Computed values

MnRu2Co3 in C2/m (on the lattice of MnFe2Co3) was studied in r2SCAN, where its computed energy band gap equals 0.00 eV.
Si₆C₅Sn in P3m1, trigonal was studied in rev-vdW-DF2, where its computed energy band gap equals 0.00 eV.
Hg₂SnSiAs₄ in Ama2, orthorhombic was studied in PBEsol, where its computed energy band gap equals 0.00 eV.
V₂S₃ in R3̄c, rhombohedral was studied in PBEsol+DMFT, where its computed energy band gap equals 0.00 eV.
Sn3Hg3Se2Te4 in Cm was studied in HSE06, where its computed energy band gap equals 0.00 eV.
Within rev-vdW-DF2, TaMoReSe₆ in Cm, monoclinic (+2.25% shear, axes [001] and [010]) is found to have a computed energy band gap of 0.61 eV.
Within LDA, FeB-type HfSi is found to have a computed energy band gap of 0.00 eV.
Experimentally, NbO (phase not stated) has a band gap of 0 eV (a metal, no gap). Within rSCAN, NbO in I4̄m2, tetragonal is found to have a computed energy band gap of 0.00 eV.
KCuIn₂Se₄ in I4̄2m, tetragonal was studied in PBEsol, where its computed energy band gap equals 0.00 eV.
RbScTe₂ in R3̄m, rhombohedral was studied in HSE12, where its computed energy band gap equals 1.89 eV.
Within LDA, Pb2SnHgTe4 in P2/m is found to have a computed energy band gap of 0.00 eV.
Within HSE06, Ba₂SnTe₃ in C2/c, monoclinic (+1.5% biaxial strain parallel to (001)) is found to have a computed energy band gap of 2.30 eV.
Within DD-r2SCANH, C28H22O2S4 in P21/c (at 4 GPa) is found to have a computed energy band gap of 1.73 eV.
SrNi₂In₂ in C2/m, monoclinic was studied in HSE06, where its computed energy band gap equals 0.00 eV.
Within HSE06, Cd₇PbS₇Se in R3m, rhombohedral is found to have a computed energy band gap of 1.79 eV.
A two-dimensional crystal of Mo₂S₃Te was studied in LDA (VWN), where its computed energy band gap equals 1.30 eV.
Within PBEsol, Pd₅Sn₂ in P4/mmm, tetragonal is found to have a computed energy band gap of 0.00 eV.
SnGe₂SSe₅ in Cm, monoclinic was studied in AK13, where its computed energy band gap equals 0.98 eV.
CuIF₆ in R3̄, rhombohedral was studied in PBEsol+DMFT, where its computed energy band gap equals 3.40 eV.
ZrMo₃Se₆Te₂ in P3m1, trigonal was studied in LDA, where its computed energy band gap equals 0.00 eV.
SiS2 in P63/mmc was studied in rVV10, where its computed energy band gap equals 0.00 eV.
Within N12, YPo in P6₃/mmc, hexagonal is found to have a computed energy band gap of 0.00 eV.
Within MN12-SX, Al₂Ni in I4/mcm, tetragonal is found to have a computed energy band gap of 0.00 eV.
Within rev-vdW-DF2, ZrTi₂SnS₈ in P2, monoclinic is found to have a computed energy band gap of 0.00 eV.